Simulation summary

* monoclinic Fe2Ba2GeO7 (P21, monoclinic), element: Fe: r²SCAN+U principal EFG component V_zz at Fe -7.45 10²¹ V/m², field-gradient asymmetry (V_xx − V_yy)/V_zz at the Fe nucleus 0.54